Relaxed structures from a DFT study of these cases:
- tricarbonyl(trimethylenemethane)ruthenium adsorbed on a full inhibitor layer of butanethiol (bound by BuSH → C4H9S* + H*; 0.7 per nm²) on dried amorphous SiO2, with strained, exposed Si and 1.4 free OH per nm²
- the reaction O-H* + Ru(tmm)(CO)3 → O-Ru(CO)3(tmm·H)* (Ru(tmm)(CO)3 = tricarbonyl(trimethylenemethane)ruthenium) at a full inhibitor layer of butanethiol (bound by BuSH → C4H9S* + H*; 0.7 per nm²) on dried amorphous SiO2, with strained, exposed Si and 1.4 free OH per nm²
- the reaction [C4H9S]* + Ru(tmm)(CO)3 → [C4H9S]Ru(tmm)(CO)2* + CO (Ru(tmm)(CO)3 = tricarbonyl(trimethylenemethane)ruthenium) at a full inhibitor layer of butanethiol (bound by BuSH → C4H9S* + H*; 0.7 per nm²) on dried amorphous SiO2, with strained, exposed Si and 1.4 free OH per nm²
- the reaction Ru(tmm)(CO)3 → Ru(tmm)(CO)2* + CO (Ru(tmm)(CO)3 = tricarbonyl(trimethylenemethane)ruthenium) at a full inhibitor layer of butanethiol (bound by BuSH → C4H9S* + H*; 0.7 per nm²) on dried amorphous SiO2, with strained, exposed Si and 1.4 free OH per nm²

They can include metastable forms and reference structures, such as a clean host or a free molecule. Learned potentials proposed many of the starting structures, and made any amorphous part.

A slab (C11H24O61RuSSi29), relaxed in r2SCAN+rVV10 with the first 34 atoms held:
127
Lattice="12.0481 0 0 -0.1842 12.0409 0 0 0 27.5" pbc="T T F"
H 6.495 8.504 6
H 1.397 2.37 6.221
H 5.891 4.253 6.189
H 11.44 11.547 6.235
O 0.269 11.591 6.618
O 0.771 2.226 6.933
O 8.161 3.645 7.092
H 10.633 4.226 7.212
Si 6.606 3.958 7.436
Si 6.571 8.685 7.449
Si 0.771 0.764 7.654
O 7.192 10.182 7.743
H 2.94 4.14 7.884
Si 9.444 3.98 8.027
O 5.941 2.668 8.148
O 7.549 7.546 8.092
O 5.076 8.57 8.086
O 2.237 0.405 8.21
O 6.488 5.182 8.481
O 9.145 0.083 8.704
O 11.695 0.874 8.784
O 9.067 5.368 8.81
O 3.884 10.753 8.875
O 9.703 2.679 8.951
Si 7.654 6.183 8.968
Si 7.948 10.878 9
Si 3.326 0.06 9.347
Si 10.2 1.178 9.301
Si 4.285 9.267 9.312
O 8.806 9.659 9.647
O 2.968 8.441 9.835
O 6.863 11.426 10.101
O 5.329 9.28 10.562
O 2.308 11.819 10.685
Si 3.085 4.316 9.33
O 3.123 5.905 9.512
Si 5.37 2.493 9.631
O 4.469 1.157 9.665
O 4.435 3.739 10.01
O 1.875 3.603 10.128
O 7.34 6.41 10.539
O 6.682 2.57 10.554
Si 2.852 7.04 10.6
O 10.437 1.145 10.892
O 1.378 6.772 11.23
Si 9.082 9.465 11.263
O 11.792 3.383 11.441
Si 1.351 3.354 11.635
O 10.523 10.073 11.612
O 9.128 3.244 11.705
O 4.056 7.13 11.69
Si 7.099 11.584 11.711
Si 7.712 2.446 11.763
Si 10.551 2.45 11.846
O 8.956 7.947 11.799
O 8.135 0.892 11.888
Si 7.656 6.98 12.019
Si 4.994 8.441 11.971
Si 1.951 0.301 12.105
O 7.995 10.315 12.135
O 1.941 1.937 12.198
O 0.251 11.857 12.282
O 6.4 7.881 12.536
O 1.755 4.605 12.619
Si 1.135 6.124 12.705
O 5.901 11.744 12.806
Si 11.328 10.716 12.852
O 4.181 9.412 12.979
O 6.948 2.842 13.107
O 7.95 5.803 13.093
O 2.638 11.604 13.243
O 11.662 6.027 13.269
O 10.881 1.997 13.355
O 0.138 9.496 13.464
O 1.836 7.247 13.668
O 10.34 11.47 13.928
Si 3.381 10.377 14.014
Si 1.043 8.501 14.37
Si 10.322 0.974 14.478
Si 5.861 11.853 14.461
O 8.75 1.342 14.641
H 3.422 1.841 14.606
Si 7.496 2.381 14.566
H 7.891 10.846 14.638
H 3.452 4.352 14.721
Si 8.205 5.435 14.668
H 1.075 0.538 14.945
H 1.265 3.03 14.924
Si 11.3 6.244 14.87
O 2.271 9.493 14.857
O 4.464 11.182 14.934
O 6.274 1.348 15.007
O 9.701 5.996 15.02
O 8.009 3.845 15.113
O 7.03 10.863 15.072
O -0.093 7.714 15.278
H 4.934 3.679 15.399
C 3.211 2.358 15.547
C 3.853 3.741 15.533
O 7.089 6.269 15.488
C 1.703 2.461 15.75
O 0.03 5.188 15.813
C 0.999 1.121 15.865
H 11.7 4.311 15.943
C 4.706 8.048 15.958
S 11.265 1.344 16.314
H 3.652 1.747 16.341
H 6.897 6.006 16.391
H 9.738 9.721 16.369
H 3.662 4.27 16.471
H 1.424 0.513 16.666
H 1.508 3.039 16.66
H 7.807 8.194 16.659
O 4.507 7.333 16.807
C 9.462 10.198 17.306
Ru 7.324 10.907 17.367
C 7.787 0.71 17.517
C 7.598 8.68 17.604
O 7.963 1.844 17.66
H 10.176 10.904 17.706
C 5.503 10.979 17.845
H 6.858 8.212 18.242
C 8.595 9.502 18.197
O 4.416 10.991 18.224
C 8.102 10.321 19.282
H 8.776 11.043 19.728
H 7.367 9.895 19.955

A slab (C10H24O60RuSSi29), relaxed in r2SCAN+rVV10 with the first 34 atoms held:
125
Lattice="12.0481 0 0 -0.1842 12.0409 0 0 0 27.5" pbc="T T F"
H 6.495 8.504 6
H 1.397 2.37 6.221
H 5.891 4.253 6.189
H 11.44 11.547 6.235
O 0.269 11.591 6.618
O 0.771 2.226 6.933
O 8.161 3.645 7.092
H 10.633 4.226 7.212
Si 6.606 3.958 7.436
Si 6.571 8.685 7.449
Si 0.771 0.764 7.654
O 7.192 10.182 7.743
H 2.94 4.14 7.884
Si 9.444 3.98 8.027
O 5.941 2.668 8.148
O 7.549 7.546 8.092
O 5.076 8.57 8.086
O 2.237 0.405 8.21
O 6.488 5.182 8.481
O 9.145 0.083 8.704
O 11.695 0.874 8.784
O 9.067 5.368 8.81
O 3.884 10.753 8.875
O 9.703 2.679 8.951
Si 7.654 6.183 8.968
Si 7.948 10.878 9
Si 3.326 0.06 9.347
Si 10.2 1.178 9.301
Si 4.285 9.267 9.312
O 8.806 9.659 9.647
O 2.968 8.441 9.835
O 6.863 11.426 10.101
O 5.329 9.28 10.562
O 2.308 11.819 10.685
Si 3.086 4.316 9.33
O 3.126 5.905 9.509
Si 5.37 2.493 9.631
O 4.469 1.157 9.666
O 4.436 3.738 10.01
O 1.878 3.603 10.128
O 7.341 6.409 10.539
O 6.685 2.568 10.551
Si 2.852 7.039 10.598
O 10.436 1.144 10.892
O 1.378 6.769 11.224
Si 9.085 9.465 11.263
O 11.793 3.379 11.44
Si 1.353 3.353 11.635
O 10.527 10.068 11.617
O 9.131 3.243 11.704
O 4.056 7.129 11.688
Si 7.099 11.584 11.711
Si 7.713 2.447 11.762
Si 10.552 2.448 11.847
O 8.959 7.946 11.796
O 8.134 0.893 11.89
Si 7.661 6.979 12.017
Si 4.999 8.437 11.97
Si 1.951 0.301 12.105
O 7.997 10.315 12.134
O 1.943 1.936 12.199
O 0.252 11.857 12.287
O 6.404 7.879 12.533
O 1.753 4.604 12.619
Si 1.132 6.124 12.701
O 5.901 11.745 12.806
Si 11.327 10.717 12.857
O 4.198 9.398 12.999
O 6.947 2.85 13.102
O 7.955 5.801 13.09
O 2.643 11.599 13.238
O 11.66 6.028 13.266
O 10.882 1.998 13.357
O 0.143 9.505 13.478
O 1.834 7.249 13.658
O 10.331 11.473 13.925
Si 3.383 10.375 14.013
Si 1.049 8.499 14.374
Si 10.317 0.976 14.478
Si 5.861 11.862 14.461
O 8.746 1.353 14.637
H 3.411 1.812 14.615
Si 7.492 2.392 14.564
H 3.439 4.321 14.709
Si 8.201 5.447 14.669
H 7.903 10.886 14.666
H 1.252 3.003 14.924
Si 11.301 6.242 14.869
O 2.287 9.482 14.858
O 4.471 11.172 14.935
H 1.064 0.511 14.956
O 6.267 1.359 15.003
O 9.701 5.998 15.024
O 7.998 3.856 15.114
O 7.033 10.883 15.082
O -0.087 7.71 15.278
H 4.92 3.657 15.397
C 3.838 3.719 15.527
O 7.084 6.296 15.47
C 3.198 2.335 15.552
C 1.69 2.439 15.753
O 0.03 5.181 15.808
C 0.987 1.098 15.873
H 11.694 4.307 15.94
S 11.253 1.323 16.321
H 3.638 1.73 16.351
H 6.92 6.088 16.392
H 9.636 9.649 16.383
H 3.644 4.255 16.46
H 1.411 0.495 16.678
H 1.494 3.02 16.66
H 7.606 8.256 16.654
C 9.387 10.137 17.322
Ru 7.297 10.972 17.379
C 7.841 0.761 17.522
C 7.431 8.737 17.608
O 8.043 1.893 17.656
H 10.142 10.797 17.728
C 5.484 11.158 17.855
H 6.655 8.315 18.237
C 8.477 9.489 18.208
O 4.4 11.253 18.233
C 8.032 10.336 19.294
H 8.749 11.013 19.743
H 7.273 9.954 19.966

A slab (C11H24O61RuSSi29), relaxed in r2SCAN+rVV10 with the first 34 atoms held:
127
Lattice="12.0481 0 0 -0.1842 12.0409 0 0 0 27.5" pbc="T T F"
H 6.495 8.504 6
H 1.397 2.37 6.221
H 5.891 4.253 6.189
H 11.44 11.547 6.235
O 0.269 11.591 6.618
O 0.771 2.226 6.933
O 8.161 3.645 7.092
H 10.633 4.226 7.212
Si 6.606 3.958 7.436
Si 6.571 8.685 7.449
Si 0.771 0.764 7.654
O 7.192 10.182 7.743
H 2.94 4.14 7.884
Si 9.444 3.98 8.027
O 5.941 2.668 8.148
O 7.549 7.546 8.092
O 5.076 8.57 8.086
O 2.237 0.405 8.21
O 6.488 5.182 8.481
O 9.145 0.083 8.704
O 11.695 0.874 8.784
O 9.067 5.368 8.81
O 3.884 10.753 8.875
O 9.703 2.679 8.951
Si 7.654 6.183 8.968
Si 7.948 10.878 9
Si 3.326 0.06 9.347
Si 10.2 1.178 9.301
Si 4.285 9.267 9.312
O 8.806 9.659 9.647
O 2.968 8.441 9.835
O 6.863 11.426 10.101
O 5.329 9.28 10.562
O 2.308 11.819 10.685
Si 3.09 4.312 9.331
O 3.139 5.902 9.506
Si 5.375 2.486 9.631
O 4.47 1.154 9.664
O 4.438 3.73 10.015
O 1.875 3.61 10.133
O 6.697 2.549 10.543
O 7.337 6.401 10.544
Si 2.856 7.036 10.592
O 10.434 1.145 10.896
O 1.38 6.765 11.211
Si 9.079 9.452 11.259
O 11.791 3.373 11.463
Si 1.352 3.358 11.64
O 10.541 10.029 11.574
O 9.13 3.233 11.725
O 4.059 7.127 11.685
Si 7.092 11.58 11.714
Si 7.711 2.437 11.768
O 8.952 7.936 11.795
O 8.135 0.884 11.919
Si 10.552 2.439 11.867
Si 7.657 6.97 12.026
Si 4.996 8.437 11.967
Si 1.944 0.302 12.099
O 7.985 10.301 12.126
O 1.94 1.938 12.201
O 0.245 11.852 12.264
O 6.4 7.882 12.545
O 1.749 4.612 12.62
Si 1.131 6.134 12.692
Si 11.318 10.702 12.812
O 5.858 11.754 12.766
O 4.2 9.397 12.999
O 6.923 2.858 13.089
O 7.939 5.817 13.126
O 11.656 6.046 13.248
O 2.63 11.601 13.235
O 10.878 1.986 13.386
O 0.138 9.522 13.484
O 1.832 7.265 13.643
O 10.261 11.462 13.803
Si 3.382 10.383 14.005
Si 10.242 0.914 14.424
Si 1.048 8.51 14.372
Si 5.869 11.871 14.432
H 7.457 10.26 14.541
H 3.328 1.758 14.645
Si 7.448 2.423 14.562
O 8.742 1.443 14.675
H 3.241 4.264 14.688
Si 8.186 5.477 14.719
H 1.09 2.806 14.871
Si 11.307 6.25 14.854
O 2.291 9.488 14.852
O 4.47 11.181 14.922
H 1.079 0.285 15.021
O 6.249 1.368 15.009
O 9.722 5.957 15.027
O 7.113 11.024 15.014
O 7.904 3.891 15.135
O -0.08 7.712 15.275
H 4.724 3.685 15.448
O 9.175 9.094 15.425
C 3.637 3.7 15.534
C 3.065 2.288 15.564
C 1.546 2.304 15.731
O 7.145 6.258 15.662
H 7.124 7.219 15.712
O 0.076 5.193 15.772
C 0.949 0.919 15.9
H 11.747 4.318 15.892
C 9.621 9.884 16.147
S 11.204 1.007 16.331
H 3.514 1.719 16.385
H 3.384 4.246 16.445
H 1.299 2.9 16.616
H 1.394 0.395 16.748
C 5.971 8.893 16.784
Ru 10.264 11.024 17.486
O 5.479 9.528 17.571
C -0.12 10.146 17.632
H 7.452 11.484 17.732
O 0.88 9.592 17.766
H 8.51 1.047 17.94
C 8.329 12.012 18.081
H 8.353 9.449 18.805
C 9.211 10.03 19.123
C 9.1 11.464 19.148
H 10.549 1.171 19.35
C 10.503 0.094 19.46
H 9.861 9.546 19.841
H 10.982 11.697 20.194

A slab (C10H24O60RuSSi29), relaxed in r2SCAN+rVV10 with the first 34 atoms held:
125
Lattice="12.0481 0 0 -0.1842 12.0409 0 0 0 27.5" pbc="T T F"
H 6.495 8.504 6
H 1.397 2.37 6.221
H 5.891 4.253 6.189
H 11.44 11.547 6.235
O 0.269 11.591 6.618
O 0.771 2.226 6.933
O 8.161 3.645 7.092
H 10.633 4.226 7.212
Si 6.606 3.958 7.436
Si 6.571 8.685 7.449
Si 0.771 0.764 7.654
O 7.192 10.182 7.743
H 2.94 4.14 7.884
Si 9.444 3.98 8.027
O 5.941 2.668 8.148
O 7.549 7.546 8.092
O 5.076 8.57 8.086
O 2.237 0.405 8.21
O 6.488 5.182 8.481
O 9.145 0.083 8.704
O 11.695 0.874 8.784
O 9.067 5.368 8.81
O 3.884 10.753 8.875
O 9.703 2.679 8.951
Si 7.654 6.183 8.968
Si 7.948 10.878 9
Si 3.326 0.06 9.347
Si 10.2 1.178 9.301
Si 4.285 9.267 9.312
O 8.806 9.659 9.647
O 2.968 8.441 9.835
O 6.863 11.426 10.101
O 5.329 9.28 10.562
O 2.308 11.819 10.685
Si 3.094 4.311 9.331
O 3.149 5.902 9.5
Si 5.378 2.484 9.632
O 4.471 1.153 9.663
O 4.44 3.728 10.017
O 1.877 3.61 10.131
O 6.702 2.544 10.541
O 7.339 6.4 10.545
Si 2.862 7.033 10.587
O 10.434 1.145 10.896
O 1.384 6.757 11.2
Si 9.076 9.453 11.259
O 11.796 3.371 11.467
Si 1.358 3.356 11.64
O 10.537 10.034 11.576
O 9.133 3.231 11.726
O 4.061 7.126 11.682
Si 7.088 11.579 11.714
Si 7.713 2.435 11.768
O 8.953 7.936 11.797
O 8.135 0.881 11.926
Si 10.555 2.437 11.868
Si 7.657 6.97 12.027
Si 4.996 8.437 11.967
Si 1.943 0.3 12.1
O 7.979 10.298 12.126
O 1.943 1.936 12.2
O 0.243 11.853 12.269
O 6.401 7.881 12.543
O 1.761 4.61 12.617
Si 1.14 6.132 12.683
Si 11.31 10.706 12.817
O 5.852 11.757 12.763
O 4.199 9.396 12.999
O 6.923 2.865 13.085
O 7.941 5.815 13.128
O 11.666 6.037 13.238
O 2.629 11.598 13.234
O 10.878 1.983 13.389
O 0.125 9.524 13.492
O 1.832 7.271 13.63
O 10.248 11.465 13.804
Si 3.382 10.382 14.006
Si 10.231 0.918 14.428
Si 1.046 8.511 14.367
Si 5.866 11.872 14.43
H 7.444 10.26 14.527
H 3.323 1.737 14.65
Si 7.433 2.437 14.564
O 8.741 1.476 14.685
H 3.237 4.245 14.708
Si 8.201 5.485 14.72
Si 11.331 6.233 14.845
O 2.286 9.489 14.849
H 1.09 2.786 14.876
O 4.468 11.183 14.921
H 1.066 0.268 15.022
O 6.243 1.371 15.006
O 9.75 5.918 15.019
O 7.118 11.031 15.002
O 7.85 3.918 15.145
O -0.076 7.702 15.269
C 3.635 3.674 15.547
H 4.722 3.657 15.456
O 9.125 9.053 15.479
C 3.06 2.263 15.571
C 1.542 2.282 15.737
O 7.235 6.371 15.664
O 0.114 5.184 15.759
H 7.512 7.281 15.81
C 0.939 0.9 15.903
H 11.801 4.302 15.873
C 9.592 9.863 16.17
S 11.194 0.997 16.335
H 3.508 1.689 16.389
H 3.388 4.215 16.463
H 1.297 2.877 16.623
H 1.382 0.372 16.749
Ru 10.246 11.017 17.488
C -0.135 10.143 17.642
H 7.434 11.461 17.71
O 0.861 9.582 17.782
H 8.48 1.033 17.917
C 8.304 11.999 18.064
H 8.334 9.442 18.807
C 9.188 10.028 19.124
C 9.071 11.462 19.14
H 10.513 1.175 19.34
C 10.47 0.098 19.455
H 9.839 9.553 19.848
H 10.946 11.708 20.196
